HSE06 hybrid DFT predicts that Ba2SnPbO6 [C2/m] has a computed band gap of 1.40 eV.
r2SCAN+D4 predicts that 6H-CSi (-1% isotropic strain within the (10-10) plane) has a computed band gap of 2.32 eV. Experimentally, unstrained CSi (6H, P63mc) has a band gap of 3.03 eV.